Computed values

* Ba1 O4 Ru1 Sr1 [No. 107], (100) facet, 5.8 Å film: DFT (PBEsol) average DOS within approximately ±0.2 eV of the Fermi level 1.022 states/eV per atom
* rock salt GdS: DFT (r2SCAN) (remark: not the ground state) total magnetic moment per atom 3.51 μ_B/atom
* Se11 Te1 [No. 5]: rVV10 compression modulus 26 GPa
* PdTeSe [P3m1], P substituting for Se, 16.7% P: DFT (LDA) average DOS within approximately ±0.4 eV of the Fermi level 0.432 states/eV per atom
* As1 Na1 Zn1 [No. 129], neutral zinc vacancy (V(Zn)), 24-atom cell: DFT (PBEsol) (remark: doubtful) total spin moment m_s of the cell 0.201 μB, largest on-site spin moment 0.019 μB
* In2 O6 W1 [No. 136], (001) facet, 14.5 Å film: DFT (r2SCAN) VBM depth below vacuum 5.00 eV
* LiBaGaP2 [I-4m2]: MACE-MPA-0 (machine-learned potential) (remark: without LO-TO splitting) ω_max(Γ) 341 cm^-1
* La3In, (111) film, about 9 Å thick, with Al for the outermost In: DFT (PBE) mean nearest-neighbour (NN) spacing 3.384 Å, distance between the outermost atomic planes 5.801 Å, distance from a substituent to the closest unsubstituted atom of the slab 3.340 Å
* NbW2Mo2 [I4mm]: PET-MAD-S 1.6 (machine-learned potential) E_f -0.03 eV per atom
* Se4 Ta1 W1 [No. 187], neutral tantalum vacancy (V(Ta)), 24-atom cell: DFT (LDA) average DOS within approximately ±0.4 eV of the Fermi level 0.286 states/eV per atom
* As1 P1 Ta2 [No. 44]: PET-MAD-S 1.6 (machine-learned potential) average volume per atom 16.5 Å³ per atom
* Ge2 N4 Sn1 [No. 122]: GLLB-SC conduction-band effective mass 0.16 m_0
* Nb2 Ta1 [No. 69]: PET-OMat-S (machine-learned potential) compression modulus 173 GPa
* body-centered cubic Mo: WC average DOS within approximately ±0.4 eV of the Fermi level 0.675 states/eV per atom
* As4 Ga1 In4 Sb1 [No. 44]: MACE-MPA-0+D3(BJ) (machine-learned potential) Hill shear modulus 21.39 GPa, isotropic Young's modulus in the Voigt–Reuss–Hill (VRH) scheme 56.88 GPa, max. Γ phonon freq. (computed cell) 244.9 cm^-1, ΔH_mix relative to In4GaSb5 (Imm2) and In4GaAs5 (Imm2) 0.404 meV per atom, ν_H 0.329, empirical Vickers hardness estimate 3.231 GPa
* 6H-ZnS [No. 186], neutral sulfur vacancy (V(S)) (site 2 of 3), 36-atom cell: HSE06@PBE calculated widest gap in the density of states around E_F 2.943 eV, calculated energy separation between the highest filled and lowest empty states 2.943 eV; vs experiment: undoped ZnS (6H, P63mc): band gap = 3.84 eV
* Cd2 Mg3 O5 [No. 71], (010) facet, 4.4 Å film: PET-OMat-S (machine-learned potential) E_surf 0.63 J/m²
* O4 Ta1 Y1 [No. 119], (100) facet, 8.0 Å film: DFT (PBEsol) (remark: doubtful: it includes the strain energy of another functional's geometry) E_surf 0.71 J/m²
* BiTa2Ge2Sb [P4mm]: PET-OMat-S (machine-learned potential) average volume per atom 20.1 Å³ per atom
* Al1 Ga1 In2 Te4 [No. 97]: DFT (PBEsol) density ρ 6.232 g/cc, mean nearest-neighbour (NN) spacing 2.972 Å, a-axis length 7.973 Å, cell parameter along the c axis 7.014 Å, average nearest-neighbor distance around In (CN = 4) 2.838 Å, average nearest-neighbor distance around Al (CN = 4) 3.371 Å
* Mo1 N2 W1 [No. 156], neutral nitrogen vacancy (V(N)) (site 4 of 4), 32-atom cell, from the pure elements: DFT (PBE) defect formation energy 1.32 eV
* La1 Sc1 Si1 [No. 139], (100) facet, 8.7 Å film: MACE-MPA-0 (machine-learned potential) E_surf 0.98 J/m²
* Ru1 Ti1 [No. 221], (110) facet, 8.6 Å film: DFT (LDA) E_surf 2.99 J/m²
* Cd1 Te2 Zn1 [No. 123]: DFT (PBEsol) average DOS within approximately ±0.4 eV of the Fermi level 0.388 states/eV per atom, ΔH_mix relative to CdTe (Fm-3m) and ZnTe (Fm-3m) 31.55 meV per atom
* Mo1 S2, freestanding sheet: hybrid DFT (HSE06) calculated widest gap in the density of states around E_F 2.382 eV, calculated energy separation between the highest filled and lowest empty states 2.382 eV
* Cd1 Cu2 O4 Sn1 [No. 12], (010) facet, 8.1 Å film: optB88-vdW VBM depth below vacuum 4.89 eV
* Al5 In1 N6 [No. 10], neutral aluminum vacancy (V(Al)) (site 2 of 3), 24-atom cell, from the pure elements: DFT (PBE) (remark: doubtful: it includes the strain energy of another functional's geometry) defect formation energy 6.82 eV
* CdHg4S5 [Imm2], (100) surface, 4.2 Å film: DFT (r2SCAN) mean nearest-neighbour (NN) spacing 2.472 Å, separation of the film's two opposite outermost atomic planes 2.481 Å, smallest interatomic separation 2.471 Å
* Cd1 Se1 Te1 Zn1 [No. 160], copper atom occupying a cadmium lattice site (Cu(Cd)), 1 in 7: DFT (PBEsol) calculated widest gap in the density of states around E_F 0.622 eV, calculated energy separation between the highest filled and lowest empty states 0.000 eV
* Co1 Mn2 [No. 69], (001) facet, 18.0 Å film: DFT (PBEsol) average DOS within approximately ±0.2 eV of the Fermi level 1.875 states/eV per atom, spin polarization near E_F 17.50 %, largest on-site spin moment 1.935 μB
* Cd3 Mg1 [No. 221], (111) facet, 7.7 Å film: DFT (PBE) mean nearest-neighbour (NN) spacing 3.148 Å, separation of the film's two opposite outermost atomic planes 5.544 Å, smallest interatomic separation 3.144 Å
* Mo3Se2S4, neutral S-on-Se antisite in a sheet, 36-atom cell, from the pure elements: PET-MAD-S 1.6+D3(BJ) (machine-learned potential) defect formation energy -0.44 eV